Computed values

rev-vdW-DF2 gives an antiparallel bilayer of CaI2 in AbC AcB stacking (sites lettered from the bottom, anions in capitals) (remark: not checked against measurements; sensitive to the choice of valence shells) a distance from the top atomic plane of the lower layer to the bottom atomic plane of the upper layer of 3.433 Å. optB86b-vdW predicts that a bilayer of GaSe-type GaInTe2 (Te-In-Ga-Te from the bottom) on GaSe-type GaInTe2 (Te-Ga-In-Te from the bottom) in AbbA BaaB stacking (stacking listed bottom to top, anions in uppercase) (remark: not checked against measurements; sensitive to the choice of valence shells) has a distance from the top atomic plane of the lower layer to the bottom atomic plane of the upper layer of 3.327 Å.